compound	space group	functional	E_f [eV/atom]
orthorhombic EuGe	Cmcm, No. 63	r2SCAN	-0.8
trigonal TiMo2NiP4	P-3m1, No. 164	r2SCAN	-0.8
triclinic CsAg2SnCl8	P-1, No. 2	r²SCAN+rVV10	-1.2
Sc4MoSi3	I4/mcm	r2SCAN	-0.8
Sc4PdZn3	P4/mmm	r2SCAN	-0.5
rhombohedral LiBa3SbO6	R-3c, No. 167	r2SCAN	-2.5
orthorhombic CuGa6	Cmcm, No. 63	r2SCAN	0.0
monoclinic Ca8RhZn2	C2/m, No. 12	r2SCAN	-0.2
hexagonal HfTiSbAs	P63mc, No. 186	r2SCAN	-0.9
tetragonal Sc2Rh4GaAl	P4/mmm, No. 123	r2SCAN	-1.1
monoclinic PSe	P21/c, No. 14	r²SCAN+rVV10	-0.1
orthorhombic Sr2PaSe4	Pbam, No. 55	r²SCAN+rVV10	-2.1
AgNpBr4	P2/m	r²SCAN+rVV10	-1.4
tetragonal Y2Pd4CuAs3	P-4m2, No. 115	r2SCAN	-0.8
Bi4Au3O12	Im-3	r2SCAN	-0.8
CsNa2Sb	Pmmn	r²SCAN+rVV10	-0.6
K3LaU2Se6	C2/m	r²SCAN+rVV10	-1.8
HfVTe4	P2/m	r²SCAN+rVV10	-0.7
tetragonal Na2BaNpF8	I-4m2, No. 119	r2SCAN	-3.7
Bi2Cu2ScO4Te2	I4/mmm	r²SCAN+rVV10	-1.4
rhombohedral Pt2AuSn4	R-3m, No. 166	r2SCAN	-0.4
monoclinic Sc8RuGa2	C2/m, No. 12	r2SCAN	-0.4
tetragonal IrIn2SnBr	P4/mmm, No. 123	r²SCAN+rVV10	-0.5
orthorhombic Ni3Rh2Cu	Fddd, No. 70	r2SCAN	0.0